monoclinic Cr<sub>2</sub>O<sub>3</sub>(PO<sub>4</sub>) (P2<sub>1</sub>, No. 4) was studied in r2SCAN+U, where its E<sub>f</sub> equals -2.08 eV atom⁻¹.

Within r2SCAN meta-GGA, tetragonal CdZn<sub>4</sub>O<sub>5</sub> (I-4m2, No. 119) is found to have an E<sub>f</sub> of -1.52 eV atom⁻¹.

Within r2SCAN meta-GGA, rhombohedral LaYMg<sub>6</sub> (R-3m, No. 166) is found to have an E<sub>f</sub> of -0.12 eV atom⁻¹.

Within r2SCAN meta-GGA, orthorhombic Pb<sub>3</sub>Ti<sub>2</sub>O<sub>7</sub> (Imm2, No. 44) is found to have an E<sub>f</sub> of -2.29 eV atom⁻¹.

Within r2SCAN meta-GGA, orthorhombic YSc<sub>2</sub>O<sub>4</sub> (Cmcm, No. 63) is found to have an E<sub>f</sub> of -3.65 eV atom⁻¹.

wurtzite-stannite Ag<sub>2</sub>HgGeS<sub>4</sub> was studied in r2SCAN meta-GGA, where its E<sub>f</sub> equals -0.30 eV atom⁻¹.

Within HSE06 hybrid DFT, tetragonal CaB<sub>2</sub>C<sub>2</sub> (I4/mcm, No. 140) is found to have an E<sub>f</sub> of -0.35 eV atom⁻¹.

Within r2SCAN+rVV10, hexagonal cesium auride oxide (Cs<sub>3</sub>AuO) (P6<sub>3</sub>/mmc, No. 194) is found to have an E<sub>f</sub> of -0.87 eV atom⁻¹.

Within r2SCAN meta-GGA, monoclinic Y<sub>3</sub>GaTe<sub>2</sub> (C2/m, No. 12) is found to have an E<sub>f</sub> of -1.33 eV atom⁻¹.

monoclinic GeSb<sub>3</sub>Te<sub>6</sub> (P2<sub>1</sub>/m, No. 11) was studied in r2SCAN+rVV10, where its E<sub>f</sub> equals -0.05 eV atom⁻¹.

EuRuB4 (Pbam) was studied in r2SCAN meta-GGA, where its E<sub>f</sub> equals -0.48 eV atom⁻¹.

Within r2SCAN meta-GGA, HgPo (Fm-3m) is found to have an E<sub>f</sub> of 0.02 eV atom⁻¹.